First-principles data

We ran PW6B95-D3(BJ)//ωB97X-D3(BJ) on the gas-phase silylation Rh(C2H4)2(acac) + SiH4 → Rh(C2H4)2(SiH3) + Hacac (Hacac: acetylacetone (enol), acac: acetylacetonate) (remark: not checked against measurements) and found that its molar reaction enthalpy ΔrH at T = 298 K is 64.5 kJ mol⁻¹.

We ran ωB97M-V//PBE0-D3(BJ) on the gas-phase reaction TaCl4(NiPr2) → TaCl4(NHiPr) + propene (remark: not checked against measurements) and found that its ΔH(298 K) of reaction is 67.5 kJ mol⁻¹, its Gibbs energy change on reaction at 298 K and 1 bar is 9 kJ mol⁻¹, its Gibbs energy change on reaction at 500 K and 1 bar is -31 kJ mol⁻¹ and its Gibbs energy change on reaction at 700 K and 1 bar is -71 kJ mol⁻¹.

When the gas-phase oxidative addition CoCp(CO) + H2O → CoHCp(OH)(CO) is calculated with r2SCAN-D4//ωB97X-D3(BJ) (remark: the same calculation in ωB97M-V missed its lab check on transition metals' reaction enthalpies), the molar reaction enthalpy ΔrH at T = 298 K is 6.0 kJ mol⁻¹.

We ran RPBE//PBE0-D3(BJ) on the gas-phase reaction Al(dmap)(CH3)2 → Al(dmap) + C2H6 (dmap: 1-dimethylamino-2-propoxide) (remark: not checked against measurements) and found that its enthalpy change for the reaction at 298 K is 124.1 kJ mol⁻¹.

When the gas-phase reaction WO2(OtBu)2 → WO2(OH)(OtBu) + Me2C=CH2 is calculated with r2SCAN-D4//PBE0-D3(BJ) (remark: not checked against measurements), the ΔH(298 K) of reaction is 81.6 kJ mol⁻¹.

We ran CCSD(T)//ωB97X-D3(BJ) on the gas-phase reaction HfCpCl3 + Si(OH)(NH2)3 → Hf(OSi(NH2)3)Cl3 + CpH (second reactant: a molecular model of a silanol on nitride; surface modeled: silicon nitride) (remark: not checked against measurements; the new group bends back onto the metal, which a surface may not allow) and found that its molar reaction enthalpy ΔrH at T = 298 K is -28.0 kJ mol⁻¹.

We ran ωB97M-V//ωB97X-D3(BJ) on the exchange reaction NbI5(g) + Al(CH3)3(g) → Nb(CH3)I4(g) + Al(CH3)2I(g) (remark: not checked against measurements) and found that its molar reaction enthalpy ΔrH at T = 298 K is -44.1 kJ mol⁻¹, its ΔrG(100 °C, 1 bar) is -49.6 kJ mol⁻¹, its ΔrG(200 °C, 1 bar) is -51.5 kJ mol⁻¹, its ΔrG(300 °C, 1 bar) is -53.4 kJ mol⁻¹ and its ΔrG(400 °C, 1 bar) is -55.5 kJ mol⁻¹.

We ran PW6B95-D3(BJ)//ωB97X-D3(BJ) on the exchange reaction PtCl2(CO)2(g) + AlI3(g) → PtClI(CO)2(g) + AlClI2(g) (remark: not checked against measurements) and found that its molar reaction enthalpy ΔrH at T = 298 K is -47.5 kJ mol⁻¹.

We ran r2SCAN-D4//ωB97X-D3(BJ) on the vapor-phase oxidative addition (OA) step Co(CO)3 + HI → CoHI(CO)3 (remark: the same calculation in ωB97M-V missed its lab check on transition metals' reaction enthalpies; the path may end in a higher isomer of the product) and found that its molar reaction enthalpy ΔrH at T = 298 K is -103.3 kJ mol⁻¹.

We ran CCSD(T)//ωB97X-D3(BJ) on the gas-phase reaction MoBr4 + HI → MoBr3I + HBr (remark: the same calculation in ωB97M-V missed its lab check on transition metals' reaction enthalpies) and found that its molar reaction enthalpy ΔrH at T = 298 K is -5.4 kJ mol⁻¹.

We ran ωB97M(2)//PBE0-D3(BJ) on the gas-phase reaction VOCl3 + HF → VOFCl2 + HCl (remark: not checked against measurements) and found that its ΔH(298 K) of reaction is -1.7 kJ mol⁻¹.

We ran CCSD(T)//ωB97X-D3(BJ) on the exchange reaction WF6(g) + AlH3(g) → WHF5(g) + AlH2F(g) (remark: not checked against measurements) and found that its molar reaction enthalpy ΔrH at T = 298 K is -24.2 kJ mol⁻¹.

We ran ωB97M(2)//PBE0-D3(BJ) on the gas-phase reaction Al(CH3CH(CH3)O)(CH3)2 → Al(CH3CHO)(CH3)2 + CH3 (remark: not checked against measurements) and found that its enthalpy change for the reaction at 298 K is 363.4 kJ mol⁻¹.

When the exchange reaction ScBr3(g) + AlH3(g) → ScHBr2(g) + AlH2Br(g) is calculated with ωB97M-V//ωB97X-D3(BJ) (remark: not checked against measurements), the molar reaction enthalpy ΔrH at T = 298 K is 53.3 kJ mol⁻¹, the ΔrG(100 °C, 1 bar) is 41.8 kJ mol⁻¹, the ΔrG(200 °C, 1 bar) is 38.0 kJ mol⁻¹, the ΔrG(300 °C, 1 bar) is 34.0 kJ mol⁻¹ and the ΔrG(400 °C, 1 bar) is 29.9 kJ mol⁻¹.

We ran r2SCAN-D4//ωB97X-D3(BJ) on the gas-phase reaction NH3 + SiH(NH2)3 → H2 + Si(NH2)4 (second reactant: a molecular model of a hydride on nitride; surface modeled: silicon nitride) (remark: not checked against measurements) and found that its molar reaction enthalpy ΔrH at T = 298 K is -67.4 kJ mol⁻¹.

When the gas-phase reaction WCp2H2 + H2 → WCpH3 + CpH is calculated with CCSD(T)//PBE0-D3(BJ) (remark: not checked against measurements; a ground state's spin is unsure), the ΔH(298 K) of reaction is 353.9 kJ mol⁻¹.

We ran PW6B95-D3(BJ)//ωB97X-D3(BJ) on the gas-phase reaction SiCl4 + HI → SiCl3I + HCl and found that its molar reaction enthalpy ΔrH at T = 298 K is 17.9 kJ mol⁻¹.

We ran ωB97M-V//PBE0-D3(BJ) on the gas-phase reaction MoOF2 → MoOF + F and found that its enthalpy change for the reaction at 298 K is 541.7 kJ mol⁻¹.

We ran PBE0-D3(BJ) on the gas-phase reaction TeH(SMe) → Te + MeSH (remark: not checked against measurements; spin-orbit coupling is treated only roughly) and found that its ΔH(298 K) of reaction is 128.9 kJ mol⁻¹ and its molar reaction entropy Δ_rS_m at 298 K and 1 bar is 112 J/(mol K).

We ran r2SCAN-D4//PBE0-D3(BJ) on the gas-phase reaction Sn(Me-amd)2 + H2O → Sn(OH)(Me-amd) + HMe-amd (Me-amd: N,N'-dimethylacetamidinato) (remark: not checked against measurements) and found that its ΔH(298 K) of reaction is 9.9 kJ mol⁻¹.

We ran ωB97M-V//PBE0-D3(BJ) on the gas-phase reaction Si(NCO)4 + H2O → Si(NCO)3(OH) + HNCO (remark: not checked against measurements) and found that its ΔH(298 K) of reaction is -16.5 kJ mol⁻¹, its Gibbs energy change on reaction at 298 K and 1 bar is -26 kJ mol⁻¹, its Gibbs energy change on reaction at 500 K and 1 bar is -35 kJ mol⁻¹ and its Gibbs energy change on reaction at 700 K and 1 bar is -44 kJ mol⁻¹.

We ran PBE0-D3(BJ) on the gas-phase reaction RuH2(PF3)4 → RuH(PF3)4 + H (remark: not checked against measurements) and found that its enthalpy change for the reaction at 298 K is 302.9 kJ mol⁻¹ and its ΔrS at 298 K, 1 bar is 116 J/(mol K).

We ran PBE0-D3(BJ) on the gas-phase reaction H2O2 → 2 OH (remark: not checked against measurements) and found that its enthalpy change for the reaction at 298 K is 197.7 kJ mol⁻¹ and its ΔrS at 298 K, 1 bar is 135 J/(mol K).

We ran rev-vdW-DF2//PBE0-D3(BJ) on the gas-phase reaction Al(N(CH3)2)2F → Al(N(CH3)2)2 + F (remark: not checked against measurements) and found that its enthalpy change for the reaction at 298 K is 663.8 kJ mol⁻¹.

When the gas-phase reaction Hf(N(CH3)2)3Cp + SiH3OH → Hf(N(CH3)2)2(OSiH3)Cp + HN(CH3)2 (second reactant: a molecular model of a lone silanol, in its smallest model; surface modeled: silica) is calculated with ωB97M-V//ωB97X-D3(BJ) (remark: not checked against measurements), the molar reaction enthalpy ΔrH at T = 298 K is -95.1 kJ mol⁻¹, the ΔrG(100 °C, 1 bar) is -96.5 kJ mol⁻¹, the ΔrG(200 °C, 1 bar) is -96.3 kJ mol⁻¹, the ΔrG(300 °C, 1 bar) is -95.9 kJ mol⁻¹ and the ΔrG(400 °C, 1 bar) is -95.3 kJ mol⁻¹.

When the gas-phase silylation SiHCl3 + SiHCl3 → Si2Cl6 + H2 is calculated with r2SCAN-D4//ωB97X-D3(BJ) (remark: not checked against measurements), the molar reaction enthalpy ΔrH at T = 298 K is 8.4 kJ mol⁻¹.

We ran r2SCAN+rVV10//PBE0-D3(BJ) on the gas-phase reaction Si(CH3)3(OCH(CH2N(CH3)2)(CH3)) → Si(CH3)3(OCHCH3) + CH3N(CH2)CH3 (remark: not checked against measurements) and found that its enthalpy change for the reaction at 298 K is 287.8 kJ mol⁻¹.

We ran r2SCAN-D4//ωB97X-D3(BJ) on the gas-phase ligand exchange TiCl4 + Zn(C2H5)2 → Ti(C2H5)Cl3 + Zn(C2H5)Cl (remark: not checked against measurements) and found that its molar reaction enthalpy ΔrH at T = 298 K is -11.7 kJ mol⁻¹.

When the gas-phase reaction GaEt3 + NH3 → GaEt2(NH2) + C2H6 is calculated with CCSD(T)//PBE0-D3(BJ) (remark: not checked against measurements), the ΔH(298 K) of reaction is -72.3 kJ mol⁻¹.

When the gas-phase reaction SiMe3(tBu) → SiHMe3 + Me2C=CH2 is calculated with r2SCAN-D4//PBE0-D3(BJ) (remark: not checked against measurements), the ΔH(298 K) of reaction is 101.7 kJ mol⁻¹.

When the gas-phase reaction In(NEt2)3 + H2S → In(NEt2)2(SH) + HNEt2 is calculated with r2SCAN-D4//PBE0-D3(BJ) (remark: not checked against measurements), the ΔH(298 K) of reaction is -86.7 kJ mol⁻¹.

When the gas-phase reaction MgEt2 + NH3 → MgEt(NH2) + C2H6 is calculated with r2SCAN-D4//PBE0-D3(BJ) (remark: not checked against measurements), the ΔH(298 K) of reaction is -94.6 kJ mol⁻¹.